DFT results

ordered GaTe0.5S0.5 (R3m), -2% uniaxial strain along [1-100]
functional: HSE06+D3
mean strain normal to the load axis: 0.456 %